Computed values

Crystal	Case	Functional	Remark	Result
corundum (aluminium oxide)	zinc on the aluminum site neighboring zinc on the aluminum site, charge -1, spin 1/2, about C1 symmetry, nucleus: O with 3 Al at 1.82 to 1.92 Å and 1 Zn at 1.95 Å, 2.65 Å from the atom with the most spin	HSE06	HSE06, which gave the structure, may spread the hole too far	isotropic ¹⁷O HFCC -3.94 MHz; ¹⁷O dipolar hyperfine coupling T (A∥ = a$_{iso}$ + 2T) -5.34 MHz; C$_{Q}$(¹⁷O) 2.36 MHz; EFG asymmetry (V$_{xx}$ − V$_{yy}$)/V$_{zz}$ 0.53; Voronoi spin population of the atom 0.028 electrons; spin-up minus spin-down s occupation in the atom's PAW sphere 0.001 electrons
reaction SiH$_{3}$Cl* → SiH$_{3}$* + Cl* on Ru/Si-terminated CsCl-type RuSi(110) precovered with 12.3 F per nm²	0.97 nm² cell	harmonic transition-state theory on rev-vdW-DF2	this method missed its lab check on clean surfaces' barriers; the surface itself rearranges; the layer rearranges into a lower form than its reference; the layer has a lower arrangement that the search missed; the barrier may be far too high, as the path may not begin at the reactant's lowest pose; counts from the reactant's rearranged layer; the top may be too high, as its layer is in a higher form than the reactant's; may include a further rebuilding of the surface; only an estimate, as no saddle converged	common logarithm of the rate constant of the back reaction in s⁻¹ per site, at 300 °C and unit coverages 3.1
a-InGaZnO$_{4}$ (cooling rate 3 K/ps)	O atom (neighbours Ga at 1.89 Å (which has 5 O), Zn at 1.95 Å (4 O), In at 2.16 Å (6 O)), defect-free, quenched sample 8, 1 eV broadening, energy scale calibrated to ZnO's measured peak	LAK with a full core hole on r²SCAN geometries	not checked against measurements; a learned potential made the glass	X-ray absorption cross-section σ at O K-edge peak 1 of 3 0.94 Mb; σ$_{abs}$ at O K-edge peak 2 of 3 0.87 Mb; O K-edge absorption cross section at the 3rd of 3 peaks 0.39 Mb
a 2-atom Fe cluster on Ag(111)	lowest form found, unreacted with the surface	RPBE	the same calculation in r2SCAN+rVV10 missed its lab check	E$_{b}$ = [n E$_{adatom}$/slab − E$_{cluster}$/slab − (n − 1) E$_{slab}$]/n 0.43 eV; adatom detachment energy (one atom, final state an isolated adatom) 0.85 eV; formation energy per metal atom (reference: bulk metal) 2.05 eV; average binding energy per atom of the supported cluster, free-atom reference (positive = bound) 2.22 eV